DFT (PBE) run on PbZrO3 in Amm2, orthorhombic finished: average electron effective mass = 0.36 m_e